{"compound": "orthorhombic Ba₂CdAsP", "space_group": "Cmc2₁", "method": "derived from AMSET without the carriers' screening of phonons (r²SCAN's bands fitted to HSE06's, with spin-orbit coupling), and from the phonons' Boltzmann equation (r²SCAN+rVV10)", "n-type zT_max at 900 K with κ_lat extrapolated from 300 K": 0.48}
{"compound": "orthorhombic CdP", "space_group": "Pbca", "system": "temperature: 300", "method": "derived from AMSET without the carriers' screening of phonons (r²SCAN's bands fitted to HSE06's, with spin-orbit coupling), and from the phonons' Boltzmann equation (r²SCAN+rVV10)", "n-type zT_max at 900 K with κ_lat extrapolated from 300 K": 1.87}
{"compound": "tetragonal MgHgCd₂S₄", "space_group": "I4̄2m", "method": "derived from AMSET without the carriers' screening of phonons (r²SCAN's bands fitted to HSE06's, with spin-orbit coupling), and from the phonons' Boltzmann equation (r²SCAN+rVV10)", "n-type zT_max at 900 K with κ_lat extrapolated from 300 K": 0.46}
{"compound": "Mg2CdO3", "space_group": "P-3m1", "method": "derived from AMSET without the carriers' screening of phonons (r²SCAN's bands fitted to HSE06's, with spin-orbit coupling), and from the phonons' Boltzmann equation (r²SCAN)", "n-type zT_max at 900 K with κ_lat extrapolated from 300 K": 0.050}
{"compound": "delafossite CuInO₂", "space_group": "R3̄m", "method": "derived from AMSET without the carriers' screening of phonons (r²SCAN's bands fitted to HSE06's, with spin-orbit coupling), and from the phonons' Boltzmann equation (r²SCAN)", "n-type zT_max at 900 K with κ_lat extrapolated from 300 K": 0.050}
{"compound": "triclinic LiMoO₂", "space_group": "P1̄", "system": "temperature: 300", "method": "derived from AMSET without the carriers' screening of phonons (r²SCAN's bands fitted to HSE06's, with spin-orbit coupling), and from the phonons' Boltzmann equation (r²SCAN)", "n-type zT_max at 900 K with κ_lat extrapolated from 300 K": 0.39}
{"compound": "rhombohedral TlScSe₂", "space_group": "R3̄m", "system": "temperature: 300", "method": "derived from AMSET without the carriers' screening of phonons (r²SCAN's bands fitted to HSE06's, with spin-orbit coupling), and from the phonons' Boltzmann equation (r²SCAN)", "n-type zT_max at 900 K with κ_lat extrapolated from 300 K": 1.50}
{"compound": "rhombohedral Sc₆MoO₁₂", "space_group": "R3̄", "method": "derived from AMSET without the carriers' screening of phonons (r²SCAN's bands fitted to HSE06's, with spin-orbit coupling), and from the phonons' Boltzmann equation (r²SCAN)", "n-type zT_max at 900 K with κ_lat extrapolated from 300 K": 0.050}
{"compound": "scheelite-type LuVO₄", "space_group": "I4₁/a", "method": "derived from AMSET without the carriers' screening of phonons (r²SCAN's bands fitted to HSE06's, with spin-orbit coupling), and from the phonons' Boltzmann equation (r²SCAN)", "n-type zT_max at 900 K with κ_lat extrapolated from 300 K": 0.1}
{"compound": "GeO", "space_group": "P212121", "method": "derived from AMSET without the carriers' screening of phonons (r²SCAN's bands fitted to HSE06's, with spin-orbit coupling), and from the phonons' Boltzmann equation (r²SCAN)", "n-type zT_max at 900 K with κ_lat extrapolated from 300 K": 0.38}
{"compound": "CaPb2SnTe4", "space_group": "R-3m", "system": "temperature: 900, bands: hse06, carriers: electrons, doping: 19", "method": "derived from AMSET without the carriers' screening of phonons (r²SCAN's bands fitted to HSE06's, with spin-orbit coupling), and from the phonons' Boltzmann equation (r²SCAN)", "n-type zT_max at 900 K with κ_lat extrapolated from 300 K": 0.55}
{"compound": "cubic Cu₆TaNbTe₈", "space_group": "F4̄3m", "system": "temperature: 900, bands: hse06, carriers: electrons, doping: 19", "method": "derived from AMSET without the carriers' screening of phonons (r²SCAN's bands fitted to HSE06's, with spin-orbit coupling), and from the phonons' Boltzmann equation (r²SCAN)", "n-type zT_max at 900 K with κ_lat extrapolated from 300 K": 0.84}
{"compound": "trigonal CsCu₃O₂", "space_group": "P3̄m1", "system": "temperature: 300", "method": "derived from AMSET without the carriers' screening of phonons (r²SCAN's bands fitted to HSE06's, with spin-orbit coupling), and from the phonons' Boltzmann equation (r²SCAN+U)", "n-type zT_max at 900 K with κ_lat extrapolated from 300 K": 0.96}
{"compound": "Sc2O3", "space_group": "R-3c", "system": "temperature: 300", "method": "derived from AMSET without the carriers' screening of phonons (r²SCAN's bands fitted to HSE06's, with spin-orbit coupling), and from the phonons' Boltzmann equation (r²SCAN)", "n-type zT_max at 900 K with κ_lat extrapolated from 300 K": 0.12}
{"compound": "wurtzite AlSb", "system": "temperature: 300", "method": "derived from AMSET without the carriers' screening of phonons (r²SCAN's bands fitted to HSE06's, with spin-orbit coupling), and from the phonons' Boltzmann equation (r²SCAN)", "n-type zT_max at 900 K with κ_lat extrapolated from 300 K": 0.71}
{"compound": "cubic Ra₂CaWO₆", "space_group": "Fm3̄m", "system": "temperature: 300", "method": "derived from AMSET without the carriers' screening of phonons (r²SCAN's bands fitted to HSE06's, with spin-orbit coupling), and from the phonons' Boltzmann equation (r²SCAN+U)", "n-type zT_max at 900 K with κ_lat extrapolated from 300 K": 0.32}